{"compound": "MgCdBeZnS4", "space_group": "I-4", "method": "DFT (PBEsol)", "m_h* (harmonic average over directions) [m0]": 0.489}
{"compound": "Al6AsP5", "space_group": "Cm", "system": "+1% uniaxial strain along [001]", "method": "LAK", "m_h* (harmonic average over directions) [m0]": 0.383}
{"compound": "C7H4BrNS", "space_group": "P21", "method": "DFT (LDA)", "remark": "doubtful", "m_h* (harmonic average over directions) [m0]": 4.422}
{"compound": "C10H6B2F4N4", "space_group": "C2/m", "system": "at 6 GPa", "method": "rMS-RPBEl", "m_h* (harmonic average over directions) [m0]": 4.383}
{"compound": "InAsS3Se", "space_group": "P1", "system": "on the lattice of InPS3Se", "method": "rSCAN", "m_h* (harmonic average over directions) [m0]": 0.849}
{"compound": "CsKLaBiS4", "space_group": "P2/m", "method": "DFT (r2SCAN)", "remark": "doubtful", "m_h* (harmonic average over directions) [m0]": 0.915}
{"compound": "MgZn6S6Se", "space_group": "R3m", "system": "+1% biaxial strain in the (0001) plane", "method": "DFT (PBEsol)", "m_h* (harmonic average over directions) [m0]": 0.422, "strain energy per atom [meV/atom]": 1.592, "average in-plane stress (σ_xx + σ_yy)/2 (tensile > 0) [GPa]": 1.404}
{"compound": "Hf2FePtSb2", "space_group": "I-42d", "method": "DFT (PBEsol)", "m_h* (harmonic average over directions) [m0]": 1.177}
{"compound": "C6H4F8N2O6", "space_group": "P-1", "system": "at 2 GPa", "method": "r2SCAN+D3(BJ)", "remark": "doubtful", "m_h* (harmonic average over directions) [m0]": 4.005}
{"compound": "B2 CsBr", "system": "-1.6% biaxial strain in the (110) plane", "method": "DFT (PBEsol)", "remark": "doubtful", "m_h* (harmonic average over directions) [m0]": 1.051}
{"compound": "NaLaZr2O6", "space_group": "R3", "system": "on the lattice of NaLaTi2O6", "method": "DFT (PBEsol)", "m_h* (harmonic average over directions) [m0]": 1.607, "isotropic shear modulus μ (Hill approximation) [GPa]": 45.73, "Young's modulus E in the Hill approximation [GPa]": 129.4, "C11 [GPa]": 368.4, "C12 [GPa]": 250.2}
{"compound": "HfSnS2Se2", "space_group": "P-3m1", "method": "r2SCAN-L", "m_h* (harmonic average over directions) [m0]": 0.313}
{"compound": "Zr3Pt2NiGe3", "space_group": "P3m1", "system": "+0.5% biaxial strain in the (11-20) plane", "method": "DFT (PBEsol)", "m_h* (harmonic average over directions) [m0]": 0.527, "strain energy per atom [meV/atom]": 0.751, "average in-plane stress (σ_xx + σ_yy)/2 (tensile > 0) [GPa]": 1.302}
{"compound": "C6NH6Br3", "space_group": "P21/m", "system": "-2% biaxial strain in the (001) plane", "method": "r2SCAN+D3(BJ)", "remark": "doubtful", "m_h* (harmonic average over directions) [m0]": 2.361}
{"compound": "rhombohedral ScCuO2", "method": "TASK", "remark": "doubtful", "m_h* (harmonic average over directions) [m0]": 1.052}
{"compound": "RbKNaP", "space_group": "P63mc", "method": "DFT (r2SCAN)", "m_h* (harmonic average over directions) [m0]": 1.107, "isotropic shear modulus μ (Hill approximation) [GPa]": 10.65, "Young's modulus E in the Hill approximation [GPa]": 26.55, "C11 [GPa]": 36.91, "C12 [GPa]": 11.88}
{"compound": "Ti2SiGeO8", "space_group": "I-4m2", "system": "on the lattice of Zr2SiGeO8", "method": "PBEsol+U", "m_h* (harmonic average over directions) [m0]": 2.466}
{"compound": "MgLa2ZrO6", "space_group": "R-3", "system": "+0.5% biaxial strain in the (0001) plane", "method": "r2SCAN+rVV10", "m_h* (harmonic average over directions) [m0]": 1.131, "strain energy per atom [meV/atom]": 0.615, "average in-plane stress (σ_xx + σ_yy)/2 (tensile > 0) [GPa]": 1.821}
{"compound": "Sb4S2TeSeCl4", "space_group": "Cm", "method": "r2SCAN+D3(BJ)", "remark": "doubtful", "m_h* (harmonic average over directions) [m0]": 1.657}
{"compound": "ordered InSe0.5S0.5", "space_group": "P2/m", "method": "HLE16", "m_h* (harmonic average over directions) [m0]": 0.515}
{"compound": "LuAlO3", "space_group": "R3m", "method": "rSCAN", "m_h* (harmonic average over directions) [m0]": 0.861, "median optical transition energy [eV]": 9.625}
{"compound": "CsRb2PO4", "space_group": "I-42m", "method": "SCAN", "remark": "doubtful", "m_h* (harmonic average over directions) [m0]": 4.810}
{"compound": "RbKCdO2", "space_group": "I4mm", "system": "+3% biaxial strain in the (001) plane, other dimensions held", "method": "DFT (r2SCAN)", "m_h* (harmonic average over directions) [m0]": 2.381, "median optical transition energy [eV]": 5.863, "strain energy per atom [meV/atom]": 6.066, "average in-plane stress (σ_xx + σ_yy)/2 (tensile > 0) [GPa]": 1.450}
{"compound": "C7H5N3S6", "space_group": "P-1", "method": "DFT (LDA)", "m_h* (harmonic average over directions) [m0]": 1.513}